Calculations on BiSbSe2Te in C2/m ([001] axis strained by -3%, remaining dimensions unchanged) with PBE+D3(BJ) yield a mean nearest-neighbour (NN) spacing of 2.867 angstrom, a minimum first-shell coordination distance d_min of Te of 3.142 angstrom and a maximum first-shell Te–neighbour separation r_max of 3.177 angstrom.